tetragonal Ta3Cu2 [I4/mmm] | HSE03+SOC | near-Fermi-level density of states (DOS, window half-width ≈ 0.4 eV): 0.474 states/eV per atom
orthorhombic LiVF4(100) surface [Cmmm], 9.6 Å thin film | DFT-PBEsol | surface formation energy: 1.7 J/m^2
rhombohedral In6GaN2As5 [R3m], Vac_As⁰ (site 2 of 5), 42-atom cell, chemical potentials of the pure elements | DFT-HSE06 (remark: doubtful: it includes the strain energy of another functional's geometry) | ΔEf: 1.8 eV
MgPbSn2Te4 [P2/m], Bi substituting for Pb, 1 in 4 | N12 (remark: doubtful: it includes the strain energy of another functional's geometry) | substitution energy E_sub: 0.6 eV
monoclinic copper antimony disulfide (CuSbS2) [C2/c], (001) surface, 8.0 Å thin film | DFT-PBEsol | surface formation energy: 0.1 J/m^2
PbGeTeO6 [P312], (11-20) surface, 7.7 Å film | HISS+SOC | calculated band gap Eg: 4.6 eV
monoclinic YTl2BiS4 [P2/m], S_Bi⁰, 32-atom cell, chemical potentials of the pure elements | PET-MAD-S 1.6 (machine-learned potential) | ΔEf: 2.7 eV
RbK4CuO2Se [P4/mmm], Cs substituting for Rb, 1 in 4 | MACE-MPA-0 (machine-learned potential) | substitution energy E_sub: 0.1 eV